- a-SiO2 at a surface coverage of 4.1 OH/nm², reaction O-H* + Si2H6 → O-SiH2(SiH3)* + H2 (first ligand exchange), lateral cell size 1.45 nm²: r2SCAN+rVV10 (remark: one patch of a glass that a learned potential made) top of the slab's occupied states referenced to vacuum before the step -8.14 eV, lowest unoccupied orbital energy of the unreacted slab on the vacuum scale -1.94 eV, change in the slab's outward dipole per supercell on going from the initial surface to the saddle point -0.07 e Å, net Hirshfeld charge on the reacting Si centre at the saddle point 0.26 e
- InMe3 adsorbed on bare TiN(111), ending in Ti, coverage 1.08 per nm², reacted: split into InCH3 (on Ti) and 2 × CH3 (on Ti), 2 In-C bonds opened: r2SCAN+rVV10 (remark: may include a change of the slab's magnetic state; the slab's magnetism is unchecked; the slab's magnetism is probably much exaggerated) nonlocal dispersion component of E_ads -0.56 eV
- adsorbate-free Si(100) with buckled Si-Si dimers in a p(2×2) arrangement, surface Si atom (bonded to 3 Si, and to Si of the adsorbate; 0.3 Å below the adsorbate-free surface's top heavy atom) beside reacted SiH3(NiPr2) (split into C6H16NSi (on Si) and H (on Si)), surface coverage 0.85 nm⁻²: r2SCAN+rVV10 (remark: other products may be lower) minimum Si–Si bond length 2.38 Å, longest Si–Si bond length 2.39 Å, Si–Si(adsorbate) bond length 2.35 Å
- the reaction Ti(CH3CH(CH3)O)2* + H* → Ti(CH3CH(CH3)O)* + CH3CH(CH3)OH* on Al-terminated γ-TiAl(110): harmonic transition-state theory on r2SCAN+rVV10//rev-vdW-DF2 (remark: the same calculation in rev-vdW-DF2 missed its lab check on barriers; the energy of spin polarization is rev-vdW-DF2's; the saddle is only one stage's, and another may be higher; DFT didn't follow the whole path; the slab's lower magnetic state isn't used) log10 of the forward rate coefficient in s⁻¹ per surface site at 200 °C, for unit coverages of the reactants -15.1, log10 of the forward rate coefficient in s⁻¹ per surface site at 300 °C, for unit coverages of the reactants -10.1, log10 of the forward rate coefficient in s⁻¹ per surface site at 400 °C, for unit coverages of the reactants -6.5, log10 k_b (s⁻¹ per site, unit coverages) at 300 °C 9.0
- reaction Ti(CH3)* → Ti* + CH3* on Si-terminated C49-TiSi2(021) (axes a < c < b): harmonic transition-state theory on RPBE//rev-vdW-DF2 log10 k_f(200 °C) in s⁻¹ -0.4, log10 k_f(300 °C) in s⁻¹ 1.9, log10 k_f(400 °C) in s⁻¹ 3.5, log10 k_b (s⁻¹ per site, unit coverages) at 300 °C 0.2
- the gas-phase dissociative ionization e⁻ + SiHFClI → SiHFCl⁺ + I + 2 e⁻: r2SCAN-D4//ωB97X-D3(BJ) (remark: not checked against measurements) thermodynamic energy threshold E_thr at 0 K 11.34 eV
- interstitial hydrogen near the SiO2-on-Si0.75Ge0.25(001) interface, Si0.75Ge0.25 strained to Si, 1.0 Å into the Si0.75Ge0.25 from interface 2, bonded to 1 O at charge +1, bonded to 1 Si at charge -1: r²SCAN (remark: one site in one model; shallow levels aren't counted; its depth differs with its charge) preferred charge state in the p-type limit (Fermi level at the Si0.75Ge0.25 VBM) 1 e, q (E_F at Si0.75Ge0.25 CBM) -1 e
- amorphous InGaZnO4, H atom (neighbours Zn at 1.66 Å (which has 4 O); nearest O at 1.96 and 2.36 Å) with the most spin in its sphere at interstitial H (charge 0; as H on metal; nearest metals Zn at 1.7 Å, Ga at 2.4 Å, In at 2.7 Å, Zn at 2.8 Å and Ga at 2.9 Å): LAK on r2SCAN geometries (remark: a learned potential made the glass; the structure isn't a minimum in HSE06; this form is never the stable one in HSE06) local s spin magnetization inside the PAW sphere 0.208 electrons
- electron-induced cleavage of a free ZrCl3(NH2) molecule into neutral ZrCl3, the NH2⁺ fragment ion and 2 outgoing electrons: PBE0-D3(BJ)//ωB97X-D3(BJ) (remark: not checked against measurements) thermodynamic energy threshold E_thr at 0 K 15.26 eV
- N_O defect in amorphous In2O3, E_F = E_C, relative to ½N2 and ½O2, O site with In neighbors at 2.12, 2.13, 2.26 and 2.36 Å in the pristine host: r²SCAN (remark: a learned potential made the glass; not checked against measurements, and a related check on crystals missed; one site in one model) defect formation energy, q = +1 5.09 eV, defect formation energy, q = -1 4.47 eV
- electron-induced cleavage of a free PtBr(CO) molecule into neutral PtBr, the CO⁺ fragment ion and 2 outgoing electrons: CCSD(T)//ωB97X-D3(BJ) (remark: not checked against measurements) thermodynamic energy threshold E_thr at 0 K 16.50 eV
- parallel-oriented vdW heterobilayer of SnS2 on GaSe whose stacking order changes from AbbA BcA to AbbA CaB by in-plane translation, bottom-up stacking notation, uppercase anions, strained into a commensurate 1×1 cell: rev-vdW-DF2 (remark: not checked against measurements) lattice constant a 3.729 Å, change in the electrostatic potential offset (upper vacuum plateau minus lower) 90.5 mV, switchable out-of-plane polarization P_2D (half the absolute change in dipole per area) 0.401 pC/m
- interstitial O in the Rh(111) subsurface, O coverage 10.6 atoms/nm² (6 per cell), most weakly bound atom at its most stable subsurface site within 2.15 Å of the surface, the rest staying adsorbed: BEEF-vdW on rescaled rev-vdW-DF2 geometries (remark: the same calculation in rev-vdW-DF2 missed its lab check on pure metals) energy with respect to surface-adsorbed O 1.53 eV
- the gas-phase protolysis MoO2Cl2 + CH3CH(CH3)OH → MoO2(CH3CH(CH3)O)Cl + HCl: transition-state theory with Eckart tunneling on r2SCAN-D4//ωB97X-D3(BJ) (remark: the same calculation in ωB97M-V missed its lab check on rates) log10 k at 100 °C (high-pressure limit, k in cm³ molecule⁻¹ s⁻¹) -16.6, log10 k at 200 °C (high-pressure limit, k in cm³ molecule⁻¹ s⁻¹) -16.3, log10 k at 300 °C (high-pressure limit, k in cm³ molecule⁻¹ s⁻¹) -16.2, log10 k at 400 °C (high-pressure limit, k in cm³ molecule⁻¹ s⁻¹) -16.0
- reaction star-C4* → CCC* + C* on Si-terminated PtSi(011) (axes b < a < c), star-C4: three bare carbon atoms around a fourth: rev-vdW-DF2 (remark: not checked against measurements; the surface itself rearranges) ΔE_rxn (species adsorbed separately) -0.64 eV
- clean (111) facet of Cu, reaction Ru(tmm)(CO)3 → Ru(CO)3* + tmm* (Ru(tmm)(CO)3 = tricarbonyl(trimethylenemethane)ruthenium) at a full inhibitor layer of 2,2,6,6-tetramethyl-3,5-heptanedione (enol) (bound by Hthd → C11H19O2* + ½ H2; 1.3 per nm²), slab cell with a surface area of 1.48 nm²: optB88-vdW//r2SCAN+rVV10 (remark: not checked against measurements; the inhibitors move aside, over an unknown barrier) reaction energy with the products still adsorbed, referenced to the separated reactants -0.83 eV
- F⁻ attack on the germanium model cluster GeF3-GeH3 with Ge–Ge bond rupture in aqueous solution, 3 extra explicit H2O, [etchant] = 1 M, associative pathway: ωB97M-V/C-PCM//B3LYP-D4 (remark: this method missed its lab check; no saddle was found, so a constrained structure stands in for it; in ωB97M-V/SMD it lies below a neighboring minimum, so is no barrier from that side) first transition-state free energy referenced to the reactants at infinite separation (germanium–fluorine bond formation, 25 °C) 34.4 kJ mol⁻¹
- bare Pt(111), one impact of a neutral 4 eV Xe atom, incident at 45° from the normal, on a line that passes 1.63 Å from Pt at the top and 1.95 Å from Pt at the top, slab at 0 K, depths below the host's highest atom, negative above it: r2SCAN molecular dynamics (remark: one trajectory, not a mean) kinetic energy (KE) of the substrate atoms at a simulation time of 501.9 fs 0.45 eV
- amorphous In-Ga-Zn oxide (In:Ga:Zn = 4:1:1), O atom (neighbours In at 2.10 Å (which has 5 O), In at 2.15 Å (5 O), In at 2.18 Å (4 O); 2.34 Å from the defect) at an O vacancy holding one H (charge -1; as H on metal; the missing O was bonded to 2 In, 1 Ga and 1 Zn; nearest metals Zn at 1.8 Å, In at 1.8 Å, Zn at 2.5 Å, In at 2.7 Å and In at 3.5 Å): r²SCAN (remark: not checked against measurements; a learned potential made the glass; it may ionize in a larger cell; metals trap two of the electrons, and in HSE06 such forms are almost never as stable as charge +1; without the cell's charged background, about 0.2 eV higher per unit of positive charge; with the core hole its sign may differ) initial-state O 1s binding energy relative to the average for oxygen in the defect-free film -0.51 eV, initial-state oxygen 1s core-electron binding energy minus that of the same atom without the defect -0.86 eV
- hydroxylated monoclinic HfO2 (001) surface with 7.6 bridging OH/nm², after uptake of 1.9 HF/nm², reaction HF(g) → HF(surface, split or whole), A = 1.05 nm² per surface cell: HSE06//r2SCAN+rVV10 (remark: not checked against measurements) average reaction energy from zero to this coverage -1.46 eV, average reaction energy from 0.9 per nm² to this coverage -1.60 eV
- zinc-blende BP (space group F-43m), interstitial Si, neutral: r2SCAN + T-matrix and Boltzmann transport (remark: this method missed its lab check) κ_L at 300 K with 1 × 10¹⁷ defects/cm³ 469 W/(m·K), lattice thermal conductivity at 300 K for a defect concentration of 1 × 10¹⁸ cm⁻³ 443 W/(m·K), κ_lat(300 K) at a defect concentration of 1×10¹⁹ cm⁻³ 329 W/(m·K), lattice heat conductivity for 1 × 10²⁰ defects per cubic centimetre at 300 K 163 W/(m·K), lattice thermal conductivity κ_L (300 K, 1e21 defects/cm³) 61.8 W/(m·K)
- β-Si3N4(10-10) slab, initially clean, following replacement of nitrogen by fluorine (2.3 N nm⁻², 3 F for each), A = 1.32 nm² per surface cell: RPBE//r2SCAN+rVV10 (remark: a rebuilt layer, which a real surface needn't reach) ΔE_vac vs. the unmodified surface (referenced to the potential deep in the slab) 0.88 eV
- c-BAs, antimony substituting for boron (Sb_{B}), charge state 0, 1×10²⁰ defects per cm³: HSE06 (partly with r2SCAN force constants) + T-matrix and Boltzmann transport (remark: the same calculation in r2SCAN missed its lab check; rough, as its electronic state depends on the k-points; rough, as an atom is too loosely held to be harmonic; the force constants are rough) κ_lat at 300 K with the defects modeled as pure mass disorder 153 W/(m·K), lattice thermal conductivity κ_L at 300 K including only the force-constant perturbation of the defect 110 W/(m·K)
- gaseous AcOMe, name: methyl acetate: PBE0-D3(BJ)//ωB97X-D3(BJ) (remark: not checked against measurements; the ion is at best metastable) adiabatic electron affinity for forming the anion as weakly bound fragments -0.33 eV, vertical detachment energy of the anion (weakly bound fragments) 3.67 eV
- F2 on the 0.5 ML threefold-O (2×1) precovered Mo(110) surface, coverage 0.89 per nm², reacted: split into 2 × F (on Mo), 1 F-F bond opened: rev-vdW-DF2 (remark: not checked against measurements) reactive adsorption energy from the gas (negative if exothermic) -7.61 eV
- clean (110) facet of W, reaction HfCp(NMe2)3 → Hf(C5H5)(NMe2)2* + NMe2* (HfCp(NMe2)3 = (cyclopentadienyl)tris(dimethylamido)hafnium) at a full inhibitor layer of octylphosphonic acid (bound by OctPO3H2 → PC8H18O3* + ½ H2; 5.4 per nm²), slab cell with a surface area of 1.48 nm²: rev-vdW-DF2//r2SCAN+rVV10 (remark: not checked against measurements; a structure isn't fully relaxed; a surface atom is drawn up, over an unknown barrier; from a constrained structure, not a true saddle; its electronic state is in doubt) E_TS relative to the separated reactants 13.58 eV, energy barrier with respect to the adsorbed state 14.10 eV, ΔE_TS, inhibited minus uninhibited surface, each at its best site 15.96 eV
- amorphous In-Zn oxide (In:Zn = 5:1), O atom (bonded to 3 In and 1 Zn at 2.03 to 2.36 Å), defect-free, quenched sample 1: HSE06 on r2SCAN geometries (remark: such values missed their lab check; a learned potential made the glass) oxygen-17 quadrupolar coupling C_Q 2.31 MHz
- gas-phase dissociative ionization e⁻ + GaMe2(vinyl) → GaMe2 + C2H3⁺ + 2 e⁻: PBE0-D3(BJ)//ωB97X-D3(BJ) (remark: not checked against measurements) thermodynamic energy threshold E_thr at 0 K 12.19 eV
- RhAl(110) (CsCl structure type) with a single Si atom adsorbed per surface supercell, cell cross-section parallel to the surface: 100 Å²: r²SCAN (remark: not checked against measurements; a wider cell would probably scatter more) fraction of reflected electrons with conserved in-plane wavevector 0.81, probability of electron reflection into another band 0.15
- C (space group Fd-3m), carbon interstitial next to a carbon interstitial (C_{i}–C_{i}), most favourable atomic arrangement for each defect charge: DD-r2SCAN trace of the relaxation volume tensor for q = -1, E_F at the VBM 20.9 Å^3, trace of the relaxation volume tensor for q = -1, E_F at the CBM 20.0 Å^3, (dE_f/dε_∥)_min over orientations, (001) biaxial strain, tension positive, q = -1, E_F = E_VBM -1342 meV/%, largest (most positive) strain derivative of the formation energy among defect orientations, (001) biaxial tension, charge state -1, Fermi level at the valence band maximum -771 meV/%, minimum ∂E_form/∂ε over orientations, uniaxial tension along [110] with lateral relaxation, charge state -1, Fermi level at E_v -799 meV/%, maximum strain derivative of the defect formation energy over orientations, uniaxial tension along [110], charge state -1, Fermi level at the VBM -254 meV/%
- the gas-phase reaction [Ag(NMe2)]2 → 2 Ag(NMe2): a collision-limit estimate on r2SCAN-D4//PBE0-D3(BJ) (remark: not checked against measurements) upper bound on log10(k∞/s⁻¹) at 200 °C -0.7, upper bound on log10(k∞/s⁻¹) at 300 °C 2.8, upper bound on log10(k∞/s⁻¹) at 400 °C 5.2
- complex formation step C3H4N2 + [Co(H2O)6]³⁺ ⇌ [Co(C3H4N2)(H2O)5]³⁺ + H2O in aqueous medium, ligand, in any protonation state: pyrazole: r2SCAN-D4/SMD//B3LYP-D4 with 12 explicit outer waters (remark: the same calculation in ωB97M-V/SMD missed its lab check; the method's mean absolute error on like measurements is 1.9 log units) log10 of the association constant at 25 °C 6.2